Simulation summary

compound  symmetry  case  functional  remark  result
Ga2AlPAs2  P3m1  -0.75% biaxial strain in the (11-20) plane  AM05  -  theoretical smallest direct gap 1.091 eV
NiIn4  Ccce  (001) in-plane biaxial strain of +2%  SevenNet-l3i5 (machine-learned potential)  doubtful: the cell's symmetry or starting geometry may have kept it from a lower structure  atomic volume 24.0 Å³/atom
PbFI  -  sheet, +0.75% biaxial strain in its plane  DFT (PBEsol)  -  strain-induced change in total energy 0.268 meV/atom; mean normal membrane stress (tension positive) 0.436 N/m
BiVSe4  P-6m2  -  PBE+D3(BJ)  -  magnetization M 0.16 Bohr magnetons per atom